PBEsol predicts that a sheet of Pb2SSe (remark: doubtful) has an ionization potential of 4.40 eV. PBEsol predicts that a sheet of MnTiCl6 has an ionization potential of 6.18 eV. LDA gives a sheet of SnSe (tin selenide) an ionization potential of 4.77 eV. SCAN gives a sheet of Mn2AsPS6 (isotropic in-plane strain of +3%) (remark: doubtful) an ionization potential of 5.95 eV. PBEsol predicts that a sheet of MoSSe has an ionization potential of 5.62 eV. PBE+rVV10L gives a sheet of Mo2SSe3 (uniaxial strain ε_yy = -1%, y in-plane and ⊥ shortest lattice vector) (remark: doubtful) an ionization potential of 5.29 eV. LDA predicts that a sheet of GeP (-1% biaxial strain in its plane) has an ionization potential of 5.82 eV. PBEsol predicts that a sheet of Zr2S3Se (on the lattice of Sn2S3Se) has an ionization potential of 6.08 eV. PBE+D3(BJ) predicts that a sheet of BiI3 (bismuth triiodide) has an ionization potential of 6.35 eV. HSE06 gives a sheet of CaCdCl4 (+3% uniaxial strain in its plane, at right angles to a shortest lattice vector, other dimensions held) an ionization potential of 8.96 eV. revPBE+D3(BJ) predicts that a sheet of Sn3ZnO4 (remark: doubtful) has an ionization potential of 5.24 eV. HSE06 gives a sheet of Mg3SnO4 (remark: doubtful) an ionization potential of 5.87 eV. PBEsol gives a sheet of Sn3PbS2Se2 (+4.5% biaxial strain in its plane) (remark: doubtful) an ionization potential of 4.69 eV. PBEsol gives a sheet of InGaS2 (remark: doubtful) an ionization potential of 6.19 eV. PBE predicts that a sheet of GeSnCl4 (at the lattice parameters of CdSnCl4) has an ionization potential of 6.86 eV. PBE predicts that a sheet of WTe2 (tungsten ditelluride) has an ionization potential of 4.65 eV.